DFT results

CH2N adsorbate on Ru(10-15) by rev-vdW-DF2 (remark: this method missed its lab check) -> formation energy taking CH4(g), NH3(g) and H2(g) as reference states 0.38 eV